Computed values

Q: What does r2SCAN give for interstitial cadmium diffusion in ZrSi2 (Cmcm, No. 63) (cell edges c, a, b in order of increasing length) (remark: not checked against measurements)?
A: The migration barrier Em (∥ [001]) is 1.06 eV, the Em in the (010) plane is 1.11 eV, the upper bound on the migration barrier for three-dimensional diffusion is 3.33 eV and the transition-state solution energy of Cd, highest saddle, vs. elemental bulk Cd is 4.86 eV.

Q: What does PW6B95-D3(BJ)//ωB97X-D3(BJ) (ωB97X-V for some structures) give for the gas-phase oxidative addition Ru(cymene) + CH3OH → RuH(cymene)(CH3O) (cymene: p-cymene) (remark: the same calculation in ωB97M-V missed its lab check on activation energies)?
A: The H(TS) − H(separated reactants) at 298 K on the singlet (S = 0) surface is -10.2 kJ mol⁻¹.

Task: estimate the PBE0-D4//rev-vdW-DF2 result for solid Mo(iPr-amd)(C5Me5)(C3H9NSi) (C3H9NSi has SMILES C[Si](C)(C)[N-2]) (molecular crystal in the P21/c structure, primitive cell of 8 formula units) (remark: the same calculation in rev-vdW-DF2 missed its lab check on differences between like compounds).
Answer: vibrationless sublimation energy Δ_subE at 0 K 115.2 kJ mol⁻¹, approximate solid-to-gas enthalpy change at 298 K (static energy change − 2RT) 110.2 kJ mol⁻¹ and van der Waals (D4) contribution to the static-lattice sublimation energy 133.3 kJ mol⁻¹

Q: What does RPBE at r²SCAN's lattice give for a defect pair of a nitrogen substitutional on oxygen and a tin substitutional on zinc (N_O–Sn_Zn) in ZnO (Cs-symmetric defect, net charge +1)?
A: The average distance between the defect N atom and 3 neighboring Zn atoms is 1.959 Å.

Task: estimate the r2SCAN result for an O atom (bonded to 2 In and 2 Zn; 3.69 Å from the defect) at interstitial H (charge -1; as a hydroxyl; nearest metals Ga at 2.3 Å, Zn at 2.4 Å, In at 2.7 Å, Zn at 2.8 Å and In at 2.9 Å) in a-InGaZnO (In:Ga:Zn = 5:1:3) (remark: not checked against measurements; a learned potential made the glass; it may ionize in a larger cell; metals trap two of the electrons, and in HSE06 such forms are almost never as stable as charge +1; includes a lasting rearrangement of the glass; without the cell's charged background, about 0.2 eV higher per unit of positive charge; with the core hole its sign may differ).
Answer: ΔEB(O 1s, initial state) with respect to the pristine-film O average 0.22 eV and O 1s binding energy shift without final-state effects, relative to the same atom in the absence of the defect 0.48 eV

Task: estimate the ωB97X-D3(BJ) result for gaseous ScCp2Br (name: bromobis(cyclopentadienyl)scandium).
Answer: Hirshfeld charge on Sc 0.42 e, Hirshfeld partial charge on each cyclopentadienyl group -0.05 e and Hirshfeld charge on Br -0.32 e

Q: What does rev-vdW-DF2 give for an ordered monolayer of the carboxylic acid C7H6O2 (R-COOH → RCOO* + ½ H2, R = phenyl) on bare CoSi2(111), ending in a Si-Co-Si trilayer (packing density 4.1 molecules/nm², 2 per supercell)?
A: The average number of bonds to the surface is 2 per molecule, the average O–Si bond length (molecule–surface) is 1.80 Å and the adsorbate oxygen to surface cobalt bond length is 2.01 Å.

Q: What does r2SCAN give for an O atom (bonded to 3 Ga at 1.83 to 2.07 Å) in amorphous form of Ga2O3 (non-defective cell, melt-quench realization 7) (remark: such values missed their lab check; a learned potential made the glass)?
A: The oxygen-17 quadrupolar coupling C_Q is 5.34 MHz and the EFG asymmetry parameter η is 0.28.